{"compound": "amorphous SiO2 with 4.1 OH per nm²", "system": "reaction O-H* + O-GeCl3* → (O)2GeCl2* + HCl (later ligand exchange; following O-H* + GeCl4 → O-GeCl3* + HCl; the grafted Ge is bonded to one O of the surface), 1.45 nm² cell", "method": "transition-state theory on HSE06-D3(BJ)//r2SCAN+rVV10", "remark": "r2SCAN+rVV10 missed its lab check on barriers; a higher saddle may lie on the way; one patch of a glass that a learned potential made", "log₁₀ of the first-order rate constant for barrier crossing at 100 °C, in s⁻¹": -4.1, "log₁₀ of the first-order rate constant for barrier crossing at 200 °C, in s⁻¹": -0.7, "log₁₀ of the first-order rate constant for barrier crossing at 300 °C, in s⁻¹": 1.6, "log₁₀ of the first-order rate constant for barrier crossing at 400 °C, in s⁻¹": 3.2}